| Crystal | Symmetry | Theory | E_above_hull [meV per atom] | Mass density [g/cm^3] |
|---|---|---|---|---|
| K2SrNpO4 | P2/m | r2SCAN+U | 2 | 5.51 |